First-principles data

According to r2SCAN, Ba5PdAu4 in P4/mmm has an interband ε$_2$ averaged over 800–2500 nm of 7.8.